DFT results

Hg2Zn6S5Se3 (P3m1) by r2SCAN -> computed largest energy gap near the Fermi level 0.349 eV, computed energy gap between occupied and unoccupied states 0.349 eV
alpha-TeO$_{2}$, point defect Hf$_\text{Te}$, 1 out of 8 by r2SCAN -> computed largest energy gap near the Fermi level 3.180 eV, computed energy gap between occupied and unoccupied states 3.180 eV; vs experiment: undoped TeO2 (α, P41212): optical gap = 3.75 eV
galena (PbS), point defect Ir$_\text{Pb}$, Ir doping level: 3.7% by r2SCAN -> computed largest energy gap near the Fermi level 0.591 eV, computed energy gap between occupied and unoccupied states 0.000 eV; vs experiment: undoped PbS (cubic, Fm-3m): band gap = 0.41 eV (298 K)
Rb$_{2}$GeCl$_{4}$Br$_{2}$ (I4/mmm, #139), point defect V$_\text{Rb}$ (q = 0), 36-atom simulation cell by HSE06 -> computed largest energy gap near the Fermi level 2.631 eV, computed energy gap between occupied and unoccupied states 0.000 eV
BaRuSbO6 (P312) by HSE06 -> computed largest energy gap near the Fermi level 1.941 eV, computed energy gap between occupied and unoccupied states 1.941 eV, maximum atom-resolved spin moment 2.143 μB
Zr$_{2}$La$_{2}$O$_{7}$ (Fd$\bar{3}$m, #227) by HSE12 -> computed largest energy gap near the Fermi level 6.173 eV, computed energy gap between occupied and unoccupied states 6.173 eV
MgSnP2O8 (C2/m), Bi substituting for Sn, 1 in 4 by LDA -> computed largest energy gap near the Fermi level 2.335 eV, computed energy gap between occupied and unoccupied states 0.037 eV
CrNaK$_{2}$H$_{6}$ (Fm$\bar{3}$m, #225) by HSE06 -> computed largest energy gap near the Fermi level 4.504 eV, computed energy gap between occupied and unoccupied states 4.504 eV, maximum atom-resolved spin moment 3.020 μB
In$_{2}$Sc$_{3}$Y$_{2}$N$_{7}$ (R3m, #160), point defect Lu$_\text{Sc}$ (site 3 of 3), 1 out of 9 by TPSSh -> computed largest energy gap near the Fermi level 1.361 eV, computed energy gap between occupied and unoccupied states 1.361 eV
Al$_{4}$Ga$_{3}$InN$_{8}$ (P3m1, #156) by r2SCAN -> computed largest energy gap near the Fermi level 1.750 eV, computed energy gap between occupied and unoccupied states 1.750 eV
TiGe$_{3}$O$_{8}$ (P2/m, #10), point defect O$_\text{i}$ (q = 0), 48-atom simulation cell by DD-RSH-CAM -> computed largest energy gap near the Fermi level 4.647 eV, computed energy gap between occupied and unoccupied states 4.647 eV
Al$_{6}$P$_{4}$AsSb (Pm, #6), point defect Ge$_\text{P}$ (site 4 of 4), 1 out of 16 by HSE06 -> computed largest energy gap near the Fermi level 1.100 eV, computed energy gap between occupied and unoccupied states 0.000 eV